Simulation summary

crystal, space group, case, functional, remark, result
"hydroxylated α-Al2O3(0001) (5.1 terminal OH/nm², 5.1 bridging OH/nm²)", -, "band of the bend of OH bonded to three Al (mixed with the antisymmetric Al-O stretch of OH bonded to three Al; the lower in wavenumber of 2 such; 7 modes per cell), 1.4 nm² cell", rev-vdW-DF2, such values missed their lab check in r2SCAN+rVV10, intensity-weighted band center in the harmonic approximation 661 cm^-1
wz-GaN with a cation-site Cr concentration of 4.17%, -, "stress-free, one quasi-random Ga46Cr2N48 cell, lowest unconstrained path found for polarization reversal in 48 formula units", HSE06 on r2SCAN+rVV10 geometries, -, theoretical band-gap energy (at the transition state) 2.1 eV
As2Se3 (amorphous), -, "reaction Se-Se + HF → Se-F + H-Se of one molecule with one Se-Se bond, at one 2.33 Å bond picked as typical, with the attacked Se bonded to 1 Se and 1 As, and the leaving Se to 1 Se and 1 As at an angle of 103° to the bond", PBE0-D3(BJ) on r2SCAN+rVV10 geometries, a learned potential made the glass; the highest of 2 saddles, theoretical band gap Eg at Γ for the transition structure 2.20 eV
H interstitial near the Al2O3/In0.5Ga0.5As(110) interface, -, "8.0 Å into the In0.5Ga0.5As from interface 2, the lower (110) face of In0.5Ga0.5As against Al2O3, bonded to 1 As at charge +1, bonded to 1 Ga at charge -1, Fermi level at the VBM of In0.5Ga0.5As, against H2 molecules", HISS, one site in one model; its depth differs with its charge; not checked against measurements, formation energy of the defect with charge q = +1 0.51 eV; formation energy of the defect with charge q = -1 2.22 eV
monoclinic ZrO2, -, "tantalum–vacancy complex (TaZr–VO), charge 0, spin 1/2, on the O site with 4 Zr at a mean 2.21 Å, about C1 symmetry, nucleus: Zr with 6 O at 2.04 to 2.31 Å, 3.32 Å from the atom with the most spin", r2SCAN on HSE06 geometries, -, net spin within the atom's Voronoi cell 0.030 electrons
monoclinic HfO2, P21/c, "N on O's site next to Ta on Hf's site, charge -1, spin 1/2, on the O site with 4 Hf at a mean 2.20 Å, about C1 symmetry", PBEsol on HSE06 geometries, -, total net spin on hafnium atoms 0.20 electrons; total net spin on nitrogen atoms 0.03 electrons; total net spin on oxygen atoms 0.27 electrons; total net spin on tantalum atoms 0.50 electrons
dissociation of adsorbed SiH3CH3 into adsorbed SiH2CH3 and H on the Si-terminated C54-TiSi2(111) surface precovered with 1.7 C6H6/nm², -, 1.82 nm² cell, rev-vdW-DF2, this method missed its lab check on clean surfaces' barriers; any barrier to entering the layer is left out, transition-state energy relative to the gas-phase reactant -0.41 eV
alpha-cristobalite SiO2 (101) surface carrying 4.9 × 10¹⁴ single silanols/cm², -, "band of the Si-O stretch of OH bonded to Si (mixed with the bend of OH bonded to Si; motion of the slab's own bonds; 8 modes per cell) at the reacting site before the step O-H* + HfBr4 → O-HfBr3* + HBr, 1.6 nm² cell", rev-vdW-DF2, not checked against measurements, absolute IR intensity A per cell (E-field perpendicular to the surface) 530 km/mol
subsurface O_i in Pd(111), -, "the most weakly bound atom of an adsorbed layer of 15.1 O atoms/nm² (9 per cell), with the others left on the surface, most stable site up to 2.15 Å deep", rev-vdW-DF2, "a host atom moved far off its site; metastable, as a structure with a displaced host atom lies over 1 eV lower", height of O relative to the top atomic plane of the clean surface -0.51 Å; shortest O–Pd distance 1.93 Å; d(O–O) to the nearest other atom of the adlayer 2.65 Å; Bader net atomic charge Q(O) -0.73 e
polar Pca2₁ Hf0.25Zr0.75O2 containing Y on 6.25% of cation sites together with compensating O-site vacancies on 1.56% of O sites, -, "stress-free, one quasi-random Zr23Hf7Y2O63 cell, uniform polarization reversal with the polar and spacer layers swapping roles", HSE06 on r2SCAN+rVV10 geometries, -, theoretical band-gap energy (at the transition state) 5.2 eV
Ga dangling bond back-bonded to three As atoms near the HfO2/GaAs(110) interface, -, "1.0 Å into the GaAs from interface 1, the upper (110) face of GaAs against HfO2, total charge +1, reaction: Ga-H + H on an anion → bare Ga + H2", r2SCAN + harmonic transition-state theory, one path at one site in one model; only H's modes are counted; no tunnelling; not checked against measurements, hydrogen/deuterium rate ratio of the back reaction at 125 °C 2.5; hydrogen/deuterium rate ratio of the back reaction at 400 °C 2.2
"bare (100) surface of Si0.5Ge0.5, p(2×2) reconstructed with tilted dimers", -, "etch step SF4(g) → F (on 1 Si) + SF3 (on 1 Ge) (SF4 breaking its S-F bond), 1.22 nm² cell", r2SCAN+rVV10, one random arrangement of the alloy, ZPE correction to the reactant adsorption energy 0.01 eV; ΔE_ZPE for forming the product from the separated reactants 0.00 eV
"Si-O bond breaking by acid hydrolysis (H3O⁺, aqueous) in the Si(OH)3-OSi(OSiH3)3 cluster model of SiO2", -, "3 further explicit waters, etchant at 1 mol/L, associative path", LC-ωPBE-D3(BJ)/SMD//B3LYP-D4, "this method missed its lab check; probably too high, as the hydronium must stay beside the bond", "ΔG‡(25 °C, largest rise from reactants or any earlier minimum) 87.4 kJ mol⁻¹; log10 of the pseudo-first-order Eyring rate constant per bond in s⁻¹ at 25 °C and 1 mol/L etchant -2.5"
a-InGaZnO (In:Ga:Zn = 1:2:1), -, "O atom (bonded to 1 In, 1 Ga and 1 Zn; 3.26 Å from the defect) at interstitial H (charge -1; as H on metal; nearest metals Zn at 1.6 Å, Zn at 1.8 Å, Zn at 2.9 Å, In at 3.3 Å and Ga at 3.5 Å)", LAK on r2SCAN geometries, such values missed their lab check; a learned potential made the glass; usually not the lowest form at this charge; includes a lasting rearrangement of the glass, ¹⁷O C_Q 3.91 MHz
4H-SiC, "P6_3mc, hexagonal", "magnesium–hydrogen complex (Mg_Si–H_i), on the quasi-cubic site of Si, net spin 2 μB at charge +1 and 1 μB at charge 0, in a metastable form at charge +1", HSE06, "such barriers missed their lab check, and real ones can be far lower", "hole capture barrier Eb (classical, CCD, initial charge state q = 0) 0.00 eV; Marcus barrier for valence-band hole capture by the 0 charge state 0.00 eV"
a-InGaZnO (In:Ga:Zn = 3:2:1), -, "O atom (neighbours Ga at 1.80 Å (which has 4 O), Ga at 1.89 Å (3 O), Zn at 1.94 Å (4 O); 3.0 Å from the defect) at an O vacancy (charge 0; the missing O was bonded to 1 In, 1 Ga and 1 Zn; nearest metals Zn at 1.5 Å, Ga at 1.7 Å, In at 2.5 Å, In at 3.1 Å and Ga at 3.4 Å), 1 eV broadening, energy scale calibrated to ZnO's measured peak", LAK with a full core hole on r2SCAN geometries, such values missed their lab check; a learned potential made the glass, onset energy of the oxygen K-edge NEXAFS spectrum at the 0.25 Mb level 532.15 eV; O K-edge XAS centroid (528–548 eV) 538.91 eV; photon energy of the 1st of 2 absorption maxima at the oxygen K edge 536.2 eV; photon energy of O K-edge absorption peak 2 of 2 537.9 eV
CH3OH(a) → CH3O(a) + H(a) on the Mo(110) surface with a preadsorbed oxygen density of 10.7 atoms/nm², -, 1.12 nm² cell, r2SCAN+rVV10//rev-vdW-DF2, the same calculation in rev-vdW-DF2 missed its lab check on clean surfaces' barriers; the layer rearranges into a lower form than its reference; the layer has a lower arrangement that the search missed, transition-state energy relative to the separately adsorbed products 2.13 eV
ZnO, "P6_3mc, hexagonal", "Cu_i at a pure-edge threading dislocation with b = 1/3⟨11-20⟩, Burgers vector 1/3⟨11-20⟩, line along [0001], glide plane (1-100), core structure: 8 ring, one defect per 10.4 Å of line", r2SCAN, -, "nearest-neighbor distance of Cu in bulk, q = +1 1.80 Å; Löwdin partial charge of Cu in the bulk for the +1 charge state 0.62 e"
a-InZnO (In:Zn = 2:1), -, "In atom (bonded to 5 O; 3.55 Å from the defect) at interstitial H (charge -1; as H on metal; nearest metals In at 1.8 Å, In at 1.8 Å, In at 3.2 Å, In at 3.5 Å and In at 3.6 Å)", LAK on r2SCAN geometries, "such values missed their lab check, which had only other elements; a learned potential made the glass; usually not the lowest form at this charge; includes a lasting rearrangement of the glass", quadrupole coupling constant C_Q of ¹¹⁵In 104 MHz
extra Ir atom in organosilicate glass (SiCOH) with one methyl group to three Si, -, mean over cells' lowest sites, PBEsol on r2SCAN geometries, not checked against measurements; the glass is a bond-switching model, (+1/0) level relative to the valence band maximum 2.41 eV; (0/-1) level relative to the valence band maximum 3.46 eV
β-Si3N4(0001) with 6.0 NH2 and 6.0 NH per nm², -, "band of the wag of NH2 bonded to two Si (mixed with the twist of NH2 bonded to two Si; one mode per cell) at the reacting site before the step N-MoCl4* + NH3 → N-MoCl3(NH2)* + HCl (earlier: MoCl5 binds at N-H and loses Cl as HCl; one surface proton had also moved), 1.5 nm² cell", rev-vdW-DF2, such values missed their lab check in r2SCAN+rVV10, band position (harmonic approximation) 1226 cm^-1
"V_O near the SiO2/Si0.5Ge0.5(001) interface, Si0.5Ge0.5 strained to Si", -, "2.0 Å into the amorphous SiO2 from interface 1, total charge +1, reaction: among the atoms of Si-H-Si, a step that breaks Si-H and forms Si-Si and O-H", r2SCAN, one path at one site in one model; a more direct path may be much lower; the products have a lower arrangement; only H's modes are counted; not checked against measurements, "change in forward barrier height due to zero-point energy, for hydrogen -0.077 eV; ZPE correction to the forward barrier (D) -0.054 eV; zero-point energy correction to the reverse barrier for hydrogen -0.171 eV; zero-point contribution to the barrier of the back reaction with deuterium -0.121 eV; ZPE correction to the reaction energy (H) 0.095 eV; reaction ZPE change, products minus reactants, with D 0.067 eV"
Al3Sc, "Pm-3m, cubic", "L12 structure, under a constant hydrostatic pressure of 8 GPa, in shear on (111) along [11-2], other stresses relaxed, stress and strain counted from the hydrostatic state", r2SCAN, -, minimum eigenvalue of the acoustic tensor at 17.5% shear strain 9.0 GPa
breakdown of RhCl(CO)2* into RhCl(CO)* and CO* on an Rh(111) surface carrying a preadsorbed Al layer of 11.9 atoms per nm², -, 1.01 nm² cell, harmonic transition-state theory on RPBE//rev-vdW-DF2, "a bond is so stretched that an adsorbate may be little more than its pieces; an adsorbed state may be short-lived; it may split as it lands; the search may have missed a lower arrangement of the layer; may be too fast, as any rise to the separated fragments isn't counted", "log10(k1/s⁻¹), forward step, T = 200 °C 5.0; log10(k1/s⁻¹), forward step, T = 300 °C 6.4; log10(k1/s⁻¹), forward step, T = 400 °C 7.3"
hexagonal GaN, -, "gadolinium incorporated on the gallium sublattice (GdGa), neutral", HSE06 (partly with r2SCAN force constants) + T-matrix, "not checked against measurements; from a small supercell, whose images affect the defect strongly", "first (lowest) phonon-scattering resonance frequency, from phase shifts, whether sharp or broad 2.6 THz"
free monolayer of h-BN, -, "one impact of a neutral 5 eV F atom, incident along the normal, on a line that passes 0.71 Å from B at the top and 0.73 Å from N at the top, slab at 0 K, depths below the host's highest atom, negative above it", r2SCAN molecular dynamics, "one trajectory, not a mean", E_kin of the slab at 1.2 fs 0.00 eV; E_kin of the slab at 9.6 fs 0.02 eV; E_kin of the slab at 17.8 fs 0.08 eV; E_kin of the slab at 27.7 fs 2.02 eV; E_kin of the slab at 33.8 fs 4.10 eV; E_kin of the slab at 74.4 fs 2.58 eV
SnF4(001), -, "reaction Sn* + N2H4(g) → Sn(N2H4)* at a top Sn atom (originally bonded to 6 F), 1.65 nm² cell", r2SCAN+rVV10, not checked against measurements, reaction energy of the ligand uptake step -1.76 eV
"WO2Cl2* → WO2Cl* + Cl* on I-precovered, Si-terminated tetragonal WSi2(112) (5.6 I/nm²)", -, 1.24 nm² cell, harmonic transition-state theory on rev-vdW-DF2, "this method missed its lab check on clean surfaces' barriers; the saddle has no imaginary mode on a rigid slab; the surface itself rearranges; counts from the reactant's rearranged layer; the top may be too high, as its layer is in a higher form than the reactant's; may include a further rebuilding of the surface; may be too fast, as any rise to the separated fragments isn't counted", "log10 of the reactive sticking coefficient at 300 °C, neglecting site blocking by the layer -0.9"
Ti(0001) with 3.4×10¹⁴ I/cm² on its terrace, -, "etch step *TiI2 + *I → TiI3(g) (the Ti is an adatom, and takes I from the terrace), 1.19 nm² cell", transition-state theory on RPBE//r2SCAN+rVV10, not checked against measurements; its electronic state is in doubt; r2SCAN+rVV10's magnetism here may be an artefact; the products lie above the transition state; the saddle may be that of another motion, log10(k [s⁻¹]) of the activated step at 25 °C 6.7; log10(k [s⁻¹]) of the activated step at 250 °C 9.1; log10(k [s⁻¹]) of the activated step at 600 °C 10.4
CdCl2 on SnSe2 in antiparallel stacking halfway between AbC AcB and AbC BaC, -, "sites lettered from the bottom, anions in capitals, strained to a common lattice", HSE06-D3(BJ) on r2SCAN+rVV10 geometries, not checked against measurements, change in electrostatic potential from the bottom vacuum to the top vacuum 57.5 mV
"the aqueous cleavage of the In-O bond of In(OH)2(H2O)-OGa(OH)2(H2O) (a cluster model of an oxide of In, Ga, Zn or Sn, such as IGZO or ITO) by HCl", -, "3 further explicit waters, etchant at 1 mol/L, its parts already together, a path on which the metal first binds the new group", PBE0-D3(BJ)/SMD//B3LYP-D4, "this method missed its lab check; the change with temperature is unreliable; the metal has fewer neighbors than in many solids, so may react far more easily than its film; the metal may hold too few waters; ωB97M-V's barriers on metals are below measured ones; forms with a further bridge, which can be much lower, were left out", common logarithm of the transition-state theory (TST) rate per bond per second with 1 molar pre-associated etchant at 80 °C 8.2
amorphous TiO2, -, "reaction Ti-O + H2S → Ti-SH + H-O of one molecule with one Ti-O bond, at one 1.88 Å bond picked for a low transition state, with the attacked Ti bonded to 6 O, and the leaving O to 3 Ti at angles of 94° and 131° to the bond", transition-state theory on r2SCAN+rVV10, not checked against measurements; a learned potential made the glass; other bonds change too; the search is unsure in glasses with a metal; the attacked bond doesn't fully break; includes a lasting rearrangement of the glass; a higher saddle may lie on the way; no tunnelling or back reaction, "log₁₀ of the pseudo-first-order rate constant per bond in s⁻¹, in equilibrium with gas at 1 bar and 400 °C -1.2; log₁₀ of the pseudo-first-order rate constant per bond in s⁻¹, in equilibrium with gas at 1 bar and 900 °C 1.5"